DFT results

NiGeO3 in R-3, (0001)-oriented surface, 13.6 Å thick | vdW-DF-cx | maximum local spin moment 1.573 μB
Mg3LaRh8 in Cm, neutral rhodium vacancy (site 2 of 4), 36-atom supercell, elemental reference states | PET-MAD-S 1.6 (machine-learned potential) | formation energy E_f 1.4 eV
CsCeCdSe3 in Cmcm | r²SCAN | maximum local spin moment 1.020 μB
Ga5As3Sb2 in I-4m2, neutral antimony vacancy, supercell size: 30 atoms | HSE06 | theoretical widest gap in the density of states around EF 0.476 eV | theoretical occupied-unoccupied gap 0.000 eV [observed: GaAs0.6Sb0.4 (alloy, F-43m): band gap 0.95 eV (298 K, E0 transition; flash-evaporated films and bulk samples, optical measurement)]
ZrCo6Si6 in P6/mmm, (10-11)-oriented surface, 3.7 Å thick | r²SCAN | DOS near EF (about ±0.2 eV) 0.934 states/eV per atom
Ag7Cu3 in P4/mmm | EAM (force field) | C44 53.92 GPa | Poisson's ratio (Hill) 0.375 | longitudinal wave speed cL in a polycrystal 3.892 km s⁻¹ | speed of sound (shear waves, polycrystal) 1.741 km s⁻¹ | elastic Debye temperature θD 234.6 K
Zr3Nb2MoN6 in P-6m2, substitutional oxygen impurity at the nitrogen site (site 2 of 3), dopant: O, 16.7% | HSE06 | DOS near EF (about ±0.4 eV) 0.265 states/eV per atom
Mg3Y4Ir in P4/mmm, neutral yttrium-on-iridium antisite, 32-atom supercell, elemental reference states | HSE06 (remark: doubtful: it includes the strain energy of another functional's geometry) | formation energy E_f 3.0 eV
Ta4Ru in I4/m, (110)-oriented surface, 5.1 Å thick | HSE06 | DOS near EF (about ±0.2 eV) 1.159 states/eV per atom
AgSnCrSe3 in Cmcm, (010)-oriented surface, 14.4 Å thick | vdW-DF2 | DOS near EF (about ±0.2 eV) 0.172 states/eV per atom | spin polarization ratio near the Fermi energy 91.44 % | maximum local spin moment 2.900 μB
La2O in P4/mmm, (110) surface, 7.7 Å film | r²SCAN+SOC | theoretical energy gap 0.0 eV
TaPtCu4 in F-43m | HSE06 | DOS near EF (about ±0.4 eV) 0.338 states/eV per atom
La3Pd in Pnma, (100)-oriented surface, 10.8 Å thick | r²SCAN | theoretical energy gap 0.0 eV
YCu2Ga2 in P4/nmm, (100) surface, 4.0 Å film | HSE06 | work function Φ 4.1 eV
La13Zn2 in P-1, substitutional cadmium impurity at the zinc site, 1/4 substitution | PBEsol | ΔE_sub -0.1 eV
celestine (SrSO4) in Pnma, (001) surface, 3.4 Å film | HSE06 | theoretical energy gap 6.0 eV
RbMnO2 in P-1 | HSE06 (remark: not the ground state) | theoretical widest gap in the density of states around EF 2.980 eV | theoretical occupied-unoccupied gap 2.980 eV | maximum local spin moment 3.424 μB
Sc4AsSbBi2 in P2/m, Te substituting for Sb, 1 in 4 | HSE06 (remark: doubtful: it includes the strain energy of another functional's geometry) | ΔE_sub -0.6 eV
CuCr4AlSe8 in F-43m | LDA | maximum local spin moment 2.766 μB
Rb2NiCl5 in I4mm | HSE06 | unit-cell parameter a 7.194 angstrom | unit-cell edge length c 9.564 angstrom | crystallographic density Dx 2.730 g/cm^3 | average nearest-neighbor distance 2.538 angstrom | smallest interatomic separation 2.210 angstrom
KIn2ClBr2 in I4/mmm | HLE16 | CBM effective mass 0.45 m_0
MgSi2O5 in Cmcm, (001) surface, 14.4 Å film | r²SCAN+D3(BJ)-ATM | conduction band minimum below the vacuum level 3.4 eV
NiAgCu4 in P-3m1, (10-10) surface, 9.0 Å film | SevenNet-l3i5 (machine-learned potential) | surface energy 1.1 J m-2
C15 LuRh2 in Fd-3m | r²SCAN | unit-cell parameter a 7.414 angstrom [observed: a = 7.412 Å (C15 Cu2Mg type)]